Calculated properties

| compound | space group | case | theory | remark | result |
|---|---|---|---|---|---|
| HfZrO4 | Pc | Al on Hf's site next to C on O's site, polar orthorhombic phase, Hf and Zr in alternate (001) planes, charge 0, spin 1/2, on the O site with 2 Hf and 1 Zr at a mean 2.11 Å, about C1 symmetry, nucleus: Al with 3 O at 1.77 to 1.85 Å and 1 C at 1.93 Å, part of the defect, 1.93 Å from the atom with the most spin | HSE06 | - | quadrupole coupling eQVzz/h of ²⁷Al -19.3 MHz; field-gradient asymmetry η 0.55; net spin on the atom (in its Voronoi cell) 0.012 electrons; net s spin on the atom (in its PAW sphere) -0.005 electrons; net p spin on the atom (in its PAW sphere) -0.001 electrons; net d spin on the atom (in its PAW sphere) 0.005 electrons |
| B-ditantalum pentoxide | - | beryllium-on-tantalum substitution | HSE06 | the carriers may be the host's own; a charge may not be stable; the host's gap is unsure | transition level above valence band (+3/+2) 0.69 eV |
| O_i point defect near the interface of a-Al2O3 on a-InGaZn4O7 | - | z = 6.4 Å into a-InGaZn4O7 (z = 0 at interface 2), nearest bonded atoms 3 In at q = 0 and 3 In at q = -2 | HISS | one site in one model; shallow levels aren't counted; includes a wider rearrangement of the stack; the defect moves or rebonds away from this site; its depth differs with its charge | stable charge with the Fermi level at the VBM of amorphous InGaZn4O7 0.00 e; stable charge with the Fermi level at the CBM of amorphous InGaZn4O7 -2 e |
| amorphous indium gallium zinc oxide with an atomic ratio of In:Ga:Zn = 4:1:1 | - | In atom (with a share of the trapped electrons; neighbours O at 2.17, 2.20, 2.23 and 2.37 Å; nearest metal In at 2.81 Å; 2.63 Å from the defect) at interstitial H (charge -1; as a hydroxyl; nearest metals In at 2.6 Å, In at 2.6 Å, In at 2.7 Å, Ga at 3.1 Å and In at 3.1 Å) | r²SCAN | such values missed their lab check, which had only other elements; a learned potential made the glass; metals trap two of the electrons, and in HSE06 such forms are almost never as stable as charge +1; includes a lasting rearrangement of the glass | quadrupole coupling C_Q of ¹¹⁵In -266 MHz; field-gradient asymmetry η 0.73 |
| gallium mononitride | - | zinc–vacancy complex (Zn_Ga–V_Ga), overall spin moment 0 μB when the defect charge is 0, 1 μB when it is -1, metastable arrangement when it is -1 | DD-r²SCAN + one-dimensional multiphonon theory with HSE06 coupling | the same atoms are lower as another defect; other routes probably dominate; such values missed their lab check badly, and real capture can be far faster | direct multiphonon capture cross-section at 300 K (hole capture at charge -1) 1.3e-19 cm² |
| clean monoclinic ZrO2(-111) | - | reaction TiCl4 → TiCl3* + Cl* (dissociative adsorption), cell area 1.33 nm² | r²SCAN+rVV10 | so low a frequency is only rough | lower bound on the transition state's imaginary frequency 69 cm-1 |
| HfO2 in non-crystalline form | - | reaction Hf-O + H2S → Hf-SH + H-O of one molecule with one Hf-O bond, local geometry of one bond selected for a low transition state: length 2.12 Å, Hf–O–Hf angles involving it 103° and 141°, 7 O nearest neighbours at the attacked Hf, 3 Hf at the leaving O | transition-state theory on r²SCAN+rVV10 | not checked against measurements; a learned potential made the glass; other bonds change too; may be several orders of magnitude too high; the search is unsure in glasses with a metal; the attacked bond doesn't fully break; a higher saddle may lie on the way; no tunnelling or back reaction | log10 of the rate constant in s⁻¹ (once the molecule is beside the bond, 25 °C) -1.1; log10 of the rate per bond in s⁻¹ (in equilibrium with the gas at 1 bar, 25 °C) -16.7 |
| carborundum | P63mc | silicon on the carbon sublattice at the C core of a basal 30° Shockley partial, 4H polytype, Burgers vector 1/3⟨1-100⟩, line along ⟨11-20⟩, glide plane (0001), core structure: glide set, with its core atoms paired along the line, one defect per 12.3 Å of line | r²SCAN | not checked against measurements | transition level above the bulk valence band (+1/0, at the core) 0.56 eV; transition level above the bulk valence band (0/-1, at the core) 1.56 eV; transition level above the bulk valence band (+1/0, in the bulk) 0.07 eV |
| α-cristobalite SiO2(101) with a single-silanol density of 4.9 nm⁻² | - | band of the scissor of CH2 bonded to C and N (mixed with the antisymmetric deformation of CH3 bonded to C; 5 modes per cell) at the reacting site after the step O-H* + Hf(NEt2)4 → O-Hf(NEt2)3* + HNEt2, 1.6 nm² surface cell | r²SCAN+rVV10 | such values missed their lab check in r2SCAN+rVV10; the product may have lower forms | harmonic wavenumber (intensity-weighted mean) 1490 cm-1; harmonic wavenumber with D in place of H 1095 cm-1 |
| dinickel silicide | Pnma | P on Si's site near Si on Ni's site, replacing one 4c Ni atom whose nearest neighbor is Si at 2.29 Å | r²SCAN | not checked against measurements | formation energy relative to that of P on Ni's site, at the 4c Ni site whose nearest neighbor is Si at 2.29 Å -0.44 eV |
| amorphous silicon oxycarbide with 9% C and no H (modelled as Si42C10O64) | - | reaction Si-C + H2S → Si-SH + H-C of one molecule with one Si-C bond, at one 1.88 Å bond picked as typical, with the attacked Si bonded to 2 O and 2 C, and the leaving C to 4 Si at angles of 87°, 109° and 139° to the bond, at the transition state | r²SCAN+rVV10 | the glass is a bond-switching model | imaginary wavenumber with the rest of the glass held still 525 cm-1; distance from the attacked Si to the leaving C 2.23 Å; distance from the attacked Si to the molecule's S 2.51 Å; distance from the molecule's S to the transferred H 1.74 Å; distance from the leaving C to the transferred H 1.27 Å |
| the gas-phase oxidative addition Rh(EtCp) + HF → RhH(EtCp)F | - | - | ωB97X-D3(BJ) | - | reaction entropy at 298 K and 1 bar -157.3 J/(mol K); zero-point contribution to the reaction enthalpy 6.2 kJ/mol |